* V5FeC2 (space group Pmn21): r²SCAN+rVV10 atomic volume 10 Å3/atom